DFT results

compound	space group	case	method	remark	result	experiment
gas-phase reaction Ga(MeCp)3 → Ga(MeCp)2 + MeCp	-	-	a collision-limit estimate on ωB97M-V//PBE0-D3(BJ)	not checked against measurements	upper bound on log10(k∞/s⁻¹) at 200 °C -5.3; upper bound on log10(k∞/s⁻¹) at 300 °C -0.6; upper bound on log10(k∞/s⁻¹) at 400 °C 2.6	-
L12 Pt3In	Pm-3m	-	r2SCAN	-	unit-cell edge length a 4.015 Å	a = 3.99 Å (Cu3Au type)
Al7BN8	Cm	germanium substitutional on aluminum (GeAl), alloy with ordered site occupancy, 4b crystallographic site with 4 adjacent nitrogen atoms, 1.88 Å away on average	r2SCAN	this charge state isn't settled	nearest-neighbour distance dNN of Ge (neighbour: N), charge 0 1.90 Å; Ge displacement from the ideal lattice site, charge state 0 0.22 Å; nearest-neighbour distance dNN of Ge (neighbour: N), charge -1 1.95 Å; Ge displacement from the ideal lattice site, charge state -1 0.24 Å	-
gaseous GeH2F⁺	-	singlet, cation of: fluorogermyl radical	ωB97X-D3(BJ)	-	Ge(center)–H(ligand) distance 1.515 Å; Ge–F distance 1.674 Å; minimum bond angle θ(F–Ge–H) 113 deg; maximum bond angle θ(F-Ge-H) 114 deg; hydrogen–germanium–hydrogen angle 133 deg	-
W/TiN/W via interface, bcc W(110) on both sides, with 7 atomic planes of N-terminated rock-salt TiN(111)	-	bottom-up layer order, 10:9:10 surface-cell ratio, up to 1.3% applied strain, close-packed rows parallel	r2SCAN	this method missed its lab check; an idealized interface	Wad between the TiN and the upper W 4.44 J m-2	-
H_i near the a-HfO2/a-Al2O3 interface	-	2.3 Å inside a-HfO2 from interface 2, coordinated by 1 O (q = +1) or 2 Hf (q = -1)	HISS	one site in one model; a metastable level in HSE06; the H stays a proton, with its electrons on the stack's own atoms; its depth differs with its charge; the same calculation in HSE06 missed its lab check	ε(0/-1) − E_VBM, a-HfO2 3.07 eV	-
surface-fluorinated bixbyite-type In2O3(111) with 3.4 F atoms/nm² in bridging positions	-	etch step HCl(g) → Cl (on 3 In) + H (on 1 O) (HCl splitting its H-Cl bond, starting over In and O), in-plane cell area of 1.78 nm²	HSE06-D3(BJ)//r2SCAN+rVV10	not checked against measurements	energy change on adsorption of the intact reactant (negative if bound) -0.43 eV; energy of the product state with respect to the non-interacting reactants -1.72 eV	-
amorphous Al2O3 with 7.2 OH per nm²	-	reaction O-H* + WCl5 → O-WCl4* + HCl at a full inhibitor layer of bis(dimethylamino)dimethylsilane (bound by SiMe2(NMe2)2 + H* → SiC4H12N* + C2H7N; 1.8 per nm²), less one molecule per cell,, 1.11 nm² cell, gas at 10 Pa	transition-state theory on r2SCAN+rVV10	not checked against measurements; one patch of a glass that a learned potential made; the slab has a lower form; with estimated vibrations	log10 of net reaction events per site per second at 250 °C, disregarding competing reactions 4.1; log10 of net reaction events per site per second at 400 °C, disregarding competing reactions 4.0; log10 of net reaction events per site per second at 550 °C, disregarding competing reactions 4.0	-
a-InGaO (In:Ga = 1:1)	-	O atom (bonded to 2 In and 1 Ga; 2.35 Å from the defect) at interstitial H (charge +1; as a hydroxyl; nearest metals Ga at 2.5 Å, Ga at 2.6 Å, In at 2.7 Å, In at 3.0 Å and In at 3.0 Å)	r2SCAN	not checked against measurements; a learned potential made the glass; without the cell's charged background, about 0.2 eV higher per unit of positive charge; with the core hole its sign may differ	ΔEB(O 1s, initial state) with respect to the pristine-film O average -0.22 eV; defect-induced initial-state shift in the O 1s binding energy of the same atom 0.19 eV	-
germanium (Ge)	Fd-3m	decohesion at a (111) layer of interstitial hydrogen atoms, 3.58 H atoms/nm² (1 per 2 primitive in-plane cells), charge-neutral supercell, cleavage plane between atomic layers 2.46 Å apart, H in the crystal prior to cleavage	r2SCAN	-	Bader charge on H -0.29 e; d_min(H-Ge) 1.71 Å; μ(H) 0.00 μB; sheet-normal dilatation 0.41 Å	-
MoO2(CH3C(O)CHC(CH2)O)(acac) adsorbed on Mo(111)	-	acac: acetylacetonate	rev-vdW-DF2	this method missed its lab check	formation energy w.r.t. Mo(s) + CH4(g) + H2O(g) + H2(g) 2.69 eV	-
pristine Si(100) in the p(2×2) asymmetric-dimer structure	-	band of the antisymmetric C-H stretch of CH2 bonded to C and N (the higher in wavenumber of 2 such; one mode per cell) at the reacting site after the step Hf(NEtMe)4 → Hf(NEtMe)3* + NEtMe*, simulation cell of 1.2 nm²	PBEsol	not checked against measurements; the product may have lower forms; rough, from few k-points	per-cell infrared absorption intensity summed over x and y in the surface plane 5.9 km/mol	-
tantalum mononitride (TaN)	P-6m2	randomly distributed substitutional Si on Ta sites, Ta-site fraction 24%, overall site fraction 11.8/100	PBEsol	many defects may have changed form on relaxing	RMS atomic displacement from lattice sites 0.33 Å; largest principal strain against the perfect crystal at equal volume (in any cell, uncertain by up to 2 points) 2.6 %	-
OH adsorbed on amorphous SiO2 with 2.1 OSiMe3 and 2.1 OH per nm²	-	adsorbed without dissociation, 0.69/nm²	r2SCAN+rVV10	not checked against measurements; distant slab atoms move, so it may depend on the cell's size; one small patch, and a learned potential made the glass; the surface is metastable, as it has a lower form	Ead (negative values indicate attraction to the surface) -0.47 eV	-
amorphous HfO2 with 6.7 OH per nm²	-	surface O atom (bonded to 3 Hf; 3.9 Å below the adsorbate-free surface's top heavy atom) beside intact adsorbed Zr(NMe2)4, coverage 0.84 per nm²	r2SCAN ΔSCF on r2SCAN+rVV10 geometries	its lab check passed, but had no case like this; one small patch, and a learned potential made the glass; at best metastable, as a reacted form is lower; a bond of the surface opens	EB(O 1s) (adsorbate-free surface E_vac = 0, calibrated to one experimental line) 534.25 eV; O 1s chemical shift referenced to the substrate's own O 1s line -0.09 eV; O 1s XPS shift due to initial-state effects, measured from the substrate's own peak -0.14 eV; final-state term of ΔEB(O 1s) relative to the substrate peak 0.05 eV	-
bare Ru(0001) surface	-	reaction SiH3(NiPr2) → SiH2(NiPr2)* + H* (SiH3(NiPr2) = (diisopropylamino)silane) at a full inhibitor layer of (dimethylamino)trimethylsilane (bound by SiMe3(NMe2) → SiC5H14N* + ½ H2; 1.9 per nm²), less one molecule per cell,, cell footprint 1.57 nm², gas pressure set to 10 Pa	transition-state theory on r2SCAN+rVV10	not checked against measurements; an upper limit; with estimated vibrations	log10 of net reaction events per site per second at 150 °C, disregarding competing reactions 4.3; log10 of net reaction events per site per second at 250 °C, disregarding competing reactions 4.3; log10 of net reaction events per site per second at 350 °C, disregarding competing reactions 4.3	-
wurtzite-structure Al0.75Sc0.25N with 4.17% of its cation sites occupied by La	-	zero stress, single Al34Sc12La2N48 SQS, homogeneous polarization switching via the nonpolar h-BN-like phase	HSE06 on r2SCAN+rVV10 geometries	not checked against measurements	polarization switching barrier 170.6 meV per formula unit	-
clean (001) surface of C54-TiSi2	-	reaction [C4H9S]* + Ru(tmm)(CO)3 → [C4H9S]Ru(tmm)(CO)2* + CO (Ru(tmm)(CO)3 = tricarbonyl(trimethylenemethane)ruthenium) at a full inhibitor layer of butanethiol (bound by BuSH → C4H9S* + H*; 5.1 per nm²), less one molecule per cell,, cell footprint 1.57 nm², gas pressure set to 10 Pa	transition-state theory on rev-vdW-DF2//r2SCAN+rVV10	not checked against measurements; a higher saddle may lie on the way; an unconfirmed saddle; the slab has a lower form; with estimated vibrations	Ea(from adsorbed state, 250 °C) in the Arrhenius rate law 1.93 eV; log10 of the first-order rate constant for reaction of the adsorbed species, in s⁻¹, at 250 °C -7.1; log10 of the reactive sticking probability at 250 °C -21.3	-
bare a-InGaZnO4 surface	-	Cl atom (bonded to Si, and to Ga of the surface) of intact adsorbed SiHCl3, areal coverage of 0.86 per square nanometer	r2SCAN ΔSCF on r2SCAN+rVV10 geometries	its lab check passed, but had no case like this; one small patch, and a learned potential made the glass; partly dissociated, with a bond stretched by over 18%; at best metastable, as a reacted form is lower	EB(Cl 2p3/2) (adsorbate-free surface E_vac = 0, calibrated to one experimental line) 205.23 eV	-
dissociation of adsorbed SiI2OC(CH3)(CHC(CH3)(O)) into adsorbed SiIOC(CH3)(CHC(CH3)(O)) and an adsorbed I atom on the Si-terminated (111) surface of CoSi2	-	-	r2SCAN+rVV10//rev-vdW-DF2	the same calculation in rev-vdW-DF2 missed its lab check	activation barrier relative to the adsorbed reactant 0.00 eV	-
copper (Cu)	Fm-3m	Mn impurity on the (111) surface, top-layer Mn_Cu substitution midway between A steps, unreconstructed (557) vicinal with 12.4 Å wide terraces, 1 Mn per 7.6 Å of step	PBEsol	converged only to about 0.04 eV	work function change relative to the clean surface 0.03 eV	-
Ta2Si in amorphous form	-	melt-quench model	LDA on PBEsol geometries	a learned potential made the glass	D(EF) 0.56 states/(eV atom); energy above the I4/mcm crystal 0.318 eV/atom	-
gaseous HfCl	-	name: hafnium monochloride	ωB97M-V//ωB97X-D3(BJ)	spin-contaminated	change in cation energy upon geometry optimization from the neutral structure -0.14 eV	-
rhodium aluminide (RhAl)	Pm-3m	freestanding (110) thin film (t = 0.42 nm), 2-layer slab at 300 K, current in the [001] direction	PBEsol + non-self-consistent spin-orbit coupling on rescaled r2SCAN geometries	not checked against measurements	ballistic conductance divided by width (Gb/W) 4.70 G₀/nm; Sharvin conductance per unit area 0.867 ×10¹⁵ S/m²; area-normalized ballistic conductance relative to bulk 1.81; conductivity normalised by its bulk value at the same constant τ 1.19	-